Calculated properties

crystal; space group; case; method; result
Sb2SnSr2; P4/mbm, No. 127; -; PBEsol; formation energy per atom -0.75 eV atom⁻¹
WIr5Al4; P4/mmm; (110) surface, 8.2 Å film; PBEsol; work function Φ 5.09 eV